First-principles data

formula & space group & method & remark & formation enthalpy [eV atom⁻¹] \\
\hline
ScSi & Pnma & TPSS & - & -0.9 \\
LaLuCu2O4 & P-3m1 & mBEEF & - & -2.5 \\
rhombohedral ordered PbHgS1.5Se0.5 & R-3m & r²SCAN & - & -0.4 \\
hexagonal ScInS2 & P63/mmc & SCAN & doubtful: it includes the strain energy of another functional's geometry & -1.5 \\